First-principles data

quartz (silica) [P3221], vacancy-magnesium pair (Va_O–Mg_Si), most stable configuration of each charge state / DFT-HSE06 (remark: the supercell may bias an open shell's anisotropy; not checked against measurements) / slope of defect formation energy vs. (001) biaxial tensile strain, charge state -1, Fermi level at VBM: -92 meV/% / rate of change of the formation energy with uniaxial-stress tensile strain along [100], q = -1, Fermi energy at the valence band edge, lowest value over orientations: -68 meV/% / max. dE_f/dε over orientations (uniaxial stress ∥ [100], tensile ε > 0, q = -1, EF = E_VBM): -7 meV/%
gaseous Sb(CF3), name: (trifluoromethyl)antimony / binary-encounter-Bethe (BEB) theory on Hartree-Fock orbitals with an ωB97M-V threshold (remark: not checked against measurements) / total electron ionization cross section at 10 eV: 0.285 Å² / total electron ionization cross section at 12 eV: 0.869 Å² / total electron ionization cross section at 15 eV: 1.78 Å² / total electron ionization cross section at 20 eV: 3.06 Å² / total electron ionization cross section at 30 eV: 5.41 Å² / total electron ionization cross section at 50 eV: 7.54 Å²
the aqueous cleavage of the Si-N bond of Si(OH)3-N(CH3)2 (a cluster model of SiCN) by water, 3 further explicit waters, in pure water, an alternative to the lowest path found, associative path / LC-ωPBE-D3(BJ)/SMD//B3LYP-D4 (remark: this method missed its lab check; ωB97M-V's Si-N barriers are far below those from measured etch rates) / free energy of activation ΔG_act (25 °C, max. rise from reactants or any prior minimum): 48.4 kJ mol⁻¹
amorphous In-Ga-Zn oxide (In:Ga:Zn = 1:3:6), Ga atom (bonded to 4 O at 1.79 to 1.93 Å), defect-free, quenched sample 2 / r2SCAN with semicore states (remark: such values missed their lab check; a learned potential made the glass; the sign means little, as η is near 1) / C_Q (e²qQ/h) of ⁷¹Ga: 27.7 MHz
gas-phase ion-pair formation e⁻ + GaMeCl → GaMe⁺ + Cl⁻ + e⁻ / CCSD(T)//ωB97X-D3(BJ) (remark: not checked against measurements) / reaction threshold energy from thermochemistry at 0 K: 7.22 eV
NaCl-type lanthanum monoselenide, r2SCAN-relaxed structure / DFT-HSE06 (remark: without dispersion, so weakly bound layers or chains may lie too far apart) / areal ballistic conductance for transport normal to the (001) plane: 0.586 ×10¹⁵ S/m² / areal ballistic conductance for transport normal to the (110) plane: 0.618 ×10¹⁵ S/m² / areal ballistic conductance for transport normal to the (111) plane: 0.629 ×10¹⁵ S/m²
non-crystalline In–Ga–Zn oxide with [In]:[Ga]:[Zn] = 2:1:2, In atom (bonded to 5 O; 2.81 Å from the defect) at an O vacancy holding two H (charge 0; as two H on metals; the missing O was bonded to 1 In, 1 Ga and 2 Zn; nearest metals Zn at 2.0 Å, Zn at 2.0 Å, Ga at 2.5 Å, In at 2.8 Å and Zn at 3.1 Å) / DFT-r2SCAN (remark: such values missed their lab check, which had only other elements; a learned potential made the glass; includes a lasting rearrangement of the glass; the sign means little, as η is near 1) / nuclear quadrupole interaction constant C_Q(¹¹⁵In): 197 MHz / asymmetry parameter η of the electric field gradient tensor: 0.95
*CHNH2 → *CNH2 + *H over Ru(10-11) / optB88-vdW//rev-vdW-DF2 (remark: the same calculation in rev-vdW-DF2 missed its lab check) / reaction barrier measured from the adsorbed reactant: 0.49 eV
B20 cobalt monosilicide, arsenic on the silicon site / DFT-PBEsol (remark: a doubtful electronic state; not checked against measurements) / relaxation volume ΔV_rel: 2.8 Å³ / slope of the defect formation energy versus biaxial strain in the (001) plane (tensile positive): -52 meV/% / strain coefficient of the formation energy for uniaxial stress along [100], tension positive: -19 meV/%
NiAl (CsCl prototype), Σ3 (111)[1-10] symmetric tilt grain boundary, Al on Ni site, most stable site, one antisite atom per 0.57 nm² / DFT-r2SCAN / distance from the Al antisite atom to the nearest Ni atom: 2.25 Å / minimum Al-Al interatomic distance measured from the antisite atom: 2.56 Å / Voronoi volume of the Al antisite: 13.2 Å³
reaction RhCl2(NH2)(g) + e⁻ → RhCl(NH2)⁺(g) + Cl(g) + 2e⁻ / B2GP-PLYP-D3(BJ)//ωB97X-D3(BJ) (remark: not checked against measurements; a ground state's spin is unsure) / reaction threshold energy from thermochemistry at 0 K: 11.85 eV
amorphous InGaZnO4 of low density (5.53 g/cm³), Ga atom (bonded to 4 O; 3.85 Å from the defect) (the higher in shift of 2 such) at interstitial H (charge -1; as a hydroxyl; nearest metals Ga at 2.4 Å, Ga at 2.5 Å, Zn at 2.5 Å, Zn at 2.7 Å and In at 2.9 Å) / DFT-r2SCAN (remark: not checked against measurements; a learned potential made the glass; metals trap two of the electrons, and in HSE06 such forms are almost never as stable as charge +1; includes a lasting rearrangement of the glass; without the cell's charged background, about 0.2 eV higher per unit of positive charge; with the core hole its sign may differ) / initial-state Ga 1s core-level binding energy shift relative to the Ga average in the defect-free film: 0.29 eV / initial-state Ga 1s core-level binding energy shift relative to the same atom in the defect-free structure: -0.02 eV